| crystal | symmetry | case | functional | remark | result |
|---|---|---|---|---|---|
| AlAuTi | - | (11$\bar{2}$0)-oriented slab, roughly 9 Å in thickness, outermost Al sites occupied by Ga | PBEsol | - | density of electronic states g(E) within roughly 0.2 eV on either side of the Fermi level 0.970 states/eV per atom |
| ordered AlP$_{0.75}$As$_{0.25}$ | #156 | $\mathrm{Si_{As}}$ center, 1 in every 4 substituted | B3LYP | - | calculated occupied-unoccupied gap 0.000 eV |
| ordered Sc$_2$Al$_{0.5}$In$_{0.5}$Se | #10 | - | PBEsol | - | density of electronic states g(E) within roughly 0.4 eV on either side of the Fermi level 0.480 states/eV per atom; formation energy referenced to the R$\bar{3}$m phases of Sc$_2$InSe and Sc$_2$AlSe 7.245 meV atom⁻¹ |
| Ni$_3$Pt$_2$Co$_2$ | #12 | - | r2SCAN | - | density of electronic states g(E) within roughly 0.4 eV on either side of the Fermi level 0.894 states/eV per atom; spin polarization around the Fermi energy -68.84 %; largest local spin magnetic moment μ$_{spin}$ 2.081 Bohr magnetons |
| Ni$_3$TiGe$_2$ | #194 | $\mathrm{Mn_{Ti}}$ center, 1 in every 6 substituted | r2SCAN | - | density of electronic states g(E) within roughly 0.4 eV on either side of the Fermi level 0.656 states/eV per atom; spin polarization around the Fermi energy -4.10 %; net spin magnetic moment per cell 4.811 Bohr magnetons; largest local spin magnetic moment μ$_{spin}$ 3.989 Bohr magnetons |
| Pd9Al2Bi | No. 123 | neutral palladium-on-aluminum antisite defect (PdAl), 48-atom supercell, referenced to the pure elements | HSE06 | doubtful: it includes the strain energy of another functional's geometry | defect formation enthalpy ΔH$_f$ 2.7 eV |
| AgNiF$_2$ | #166 | (11$\bar{2}$0) surface, 5.8 Å thick film | AM05 | - | magnetic moment 0.4 μB per atom |
| Hf4O | - | (010) film, about 14 Å thick, with Sn for the outermost Hf | HSE06 | - | calculated band gap E$_g$ 0.0 eV |